First-principles data

NaSbO2 [C2/c, no. 15]
functional: GGA-PBEsol
remark: doubtful
εs: 16.3

Cr5Al [P4/mmm, no. 123]
functional: GGA-PBEsol
remark: doubtful
heat of formation: 0.00 eV/atom